Calculated properties

r2SCAN+rVV10 run on 2-atom Nb cluster on α-cristobalite SiO2(101) with 4.9 F per 100 Å², most stable flat-lying geometry (remark: the flat form isn't level) finished: shortest Nb-Nb distance within the cluster = 2.23 Å, shortest distance to a surface F atom = 2.15 Å, net Bader charge on the cluster = 1.03 e, net Hirshfeld spin moment on the cluster = 0.1 μB, adhesion energy against the free cluster frozen in this shape (positive if bound) = 1.55 eV
r2SCAN+rVV10 run on Nb_2 on hydroxylated monoclinic HfO2(-111) (2.3 terminal, 2.3 bridging OH per nm²), most stable flat-lying geometry finished: shortest Nb-Nb distance within the cluster = 2.24 Å, shortest distance to a surface O atom = 2.17 Å, net Bader charge on the cluster = 0.61 e, net Hirshfeld spin moment on the cluster = 0.1 μB, adhesion energy against the free cluster frozen in this shape (positive if bound) = 4.23 eV